Computed values

According to LDA (VWN), CdS in P-6m2 (remark: doubtful: it includes the strain energy of another functional's geometry) has a ΔE relative to the ZB phase of 294.5 meV/atom.